Computed values

thermal atomic layer deposition of rhodium from [Rh(C₂H₄)₂(acac)] and CH₃OH on the Rh(100) surface (doses: 10 Pa for 2 s then 100 Pa for 10 s, with 5 s purges, acac: acetylacetonate) was studied in a mean-field microkinetic model on optB88-vdW//rev-vdW-DF2 (worse than guessing on published processes) (remark: this model missed its lab check; the model has no sink for the precursor's carbon, so any that stays limits growth; no growth of Rh, with solid C favoured; that may be false, as this functional puts deposition too far uphill), where its net Rh growth per cycle (100 °C) equals 0.00 atoms/nm², its net Rh growth per cycle (200 °C) equals 0.00 atoms/nm², its net Rh growth per cycle (300 °C) equals 0.00 atoms/nm² and its net Rh growth per cycle (400 °C) equals 0.00 atoms/nm².